Ir2PtNiSi4 [Amm2], on the lattice of Co2PtNiSi4 | r2SCAN | electronic DOS in a window of about ±0.2 eV centered on the Fermi energy 0.295 states/eV per atom
IrCo₂CuAl₄ [R3̄m] | MACE-MPA-0 (machine-learned potential) | frequency of the lowest Γ-point optical mode (negative values denote imaginary frequencies) 89.18 cm-1
VMn2Ge [P4/mmm], +2.4% biaxial strain in the (100) plane | PBEsol | electronic DOS in a window of about ±0.2 eV centered on the Fermi energy 0.768 states/eV per atom | avg. Fermi velocity v_F 2.251 10⁵ m/s | spin polarization around the Fermi energy -76.77 % | maximum atom-resolved spin moment 0.784 μB | strain-induced change in total energy 15.75 meV atom⁻¹ | mean biaxial stress (tension positive) 8.630 GPa
C₆Al₂Cl₁₀N₂S₄ [P1̄], external pressure of 0.5 GPa | r2SCAN+D3(BJ) | longest N bond length in the first coordination shell 1.339 Å | volumetric strain -3.465 %
SbVO₄ [Cmc2₁] | B3LYP | calculated smallest direct gap 3.227 eV
KAlO2 [Pbca], +0.8% biaxial strain in the (001) plane | r2SCAN+rVV10 | strain-induced change in total energy 0.587 meV atom⁻¹ | mean biaxial stress (tension positive) 0.838 GPa
Ag₃In₅ [Cm] | HISS | calculated bandgap 0.0 eV
Pr2O3 [P-3m1], -1.2% biaxial strain in the (11-20) plane | PBEsol | magnetic moment 0.8 Bohr magnetons per atom
FeNi₇B₄ [Cmm2], sheared by +3% between the [001] and [010] axes | PBEsol+SOC | electronic DOS in a window of about ±0.4 eV centered on the Fermi energy 0.707 states/eV per atom | maximum atom-resolved spin moment 1.643 μB | largest absolute orbital contribution to an atom's magnetic moment 0.023 μB
dibarium germanate [Ama2] | HSE06 | calculated smallest direct gap 5.259 eV
TaW₅Mo₄ [P4/mmm], +3% biaxial strain parallel to (001), zero out-of-plane strain | PBEsol+DMFT | largest persistent d-electron local moment in the paramagnet 0.000 μB | max. instantaneous d moment 1.730 μB | m*/m_band 1.038
InHf₅N₄ [C2/m] | TM | electronic DOS in a window of about ±0.2 eV centered on the Fermi energy 0.579 states/eV per atom
PdO₂F [C222₁], biaxial ε_∥ = -3%, (010) plane | PBEsol | electronic DOS in a window of about ±0.2 eV centered on the Fermi energy 0.474 states/eV per atom | strain-induced change in total energy 10.21 meV atom⁻¹ | mean biaxial stress (tension positive) -5.070 GPa
Ca3ZrTiRuO9 [Amm2] | HSE06 | magnetic moment 0.1 Bohr magnetons per atom
Co₃AgCu₄ [Pmm2], constrained to the Pt₃AgCu₄ lattice | HSE06 | calculated bandgap 0.0 eV
NbPt [Pnma], constrained to the NbCo lattice | OFR2 | calculated bandgap 0.0 eV; vs experiment: unstrained NbPt (phase not stated): band gap 0 eV (a metal, no gap)
Mo₃RuIrPt [Amm2], [001] axis strained uniaxially by -1.2% | PBEsol | electronic DOS in a window of about ±0.4 eV centered on the Fermi energy 0.777 states/eV per atom | axial stress under uniaxial loading (tensile positive) -4.505 GPa
BaPt₃Ge [I4mm], constrained to the BaAu₃Ge lattice | SCAN | electronic DOS in a window of about ±0.2 eV centered on the Fermi energy 0.627 states/eV per atom
Ba₆GaBiSb [P6̄] | PBEsol | electronic DOS in a window of about ±0.2 eV centered on the Fermi energy 1.067 states/eV per atom
LaPtAu₂ [C2/c], external pressure of 4.5 GPa | N12-SX | electronic DOS in a window of about ±0.2 eV centered on the Fermi energy 0.352 states/eV per atom
MgPd4O8 [R-3m], +2.4% shear strain between [11-20] and [1-100] | PBEsol | calculated bandgap 0.0 eV
ordered AlSe₀.₂S₀.₈ [Immm] | HSE06 | electronic DOS in a window of about ±0.2 eV centered on the Fermi energy 0.358 states/eV per atom
Pb₂CdSSe₂ [I4mm] | PET-MAD-S 1.6 (machine-learned potential) (remark: without LO-TO splitting) | highest Γ-point phonon frequency 198 cm-1
UCoAl [P-62m], +2.25% biaxial strain in the (0001) plane, other dimensions held | r2SCAN (remark: doubtful: a reported test of magnetic order or of stability may not show what is said of it) | magnetic moment 0.5 Bohr magnetons per atom
Ga₂SbNAs₂ [P3m1], constrained to the Ga₂AlNAs₂ lattice | vdW-DF2 | electronic DOS in a window of about ±0.4 eV centered on the Fermi energy 0.407 states/eV per atom
TaCoNiAl5 [Pmm2] | AM05 | ΔE_f -0.3 eV/atom
Pb3SeOI2 [Cm] | r2SCAN | conduction-band effective mass 0.32 m0
Zr2Ir [I4/mcm] | r2SCAN | electronic DOS in a window of about ±0.2 eV centered on the Fermi energy 0.978 states/eV per atom
Sc₃CoGa₃Ge₂ [P6̄2m], [11̄00] axis strained uniaxially by +1.5% | PET-MAD-S 1.6 (machine-learned potential) | strain-induced change in total energy 1.549 meV atom⁻¹ | axial stress under uniaxial loading (tensile positive) 2.035 GPa
Ag₂CuSn [P4/mmm] | RPA@r2SCAN | ΔE_f 0.0 eV/atom
Y6ScInN8 [P2/m], +0.8% uniaxial strain along [100] | GW (G0W0@PBEsol) | calculated smallest direct gap 1.123 eV
Sr₂HfRuO₆ [C2/m], external pressure of 10 GPa | rSCAN | calculated bandgap 0.0 eV